Calculated properties

SevenNet-l3i5 (machine-learned potential) run on Fe2WB3 in Cmcm finished: formation energy = -0.38 eV/atom